| crystal | space group | method | enthalpy of formation [eV/atom] |
|---|---|---|---|
| Pt₃B₁₂S₈ | R3̄m | r2SCAN meta-GGA | -0.3 |
| MgMoO₃ | C2/m | r2SCAN meta-GGA | -2.4 |